First-principles data

* filled skutterudite PrOs4P12: GGA-PBEsol average volume per atom 15.4 A^3/atom
* Co4GaGe3 (Pmc21): PET-OMat-S (machine-learned potential) average volume per atom 13.3 A^3/atom